| crystal | symmetry | functional | DOS within ~0.4 eV of EF [states/eV per atom] |
|---|---|---|---|
| monoclinic Ag2Ga2MgY2 | C2/m, #12 | DFT (LDA) | 0.585 |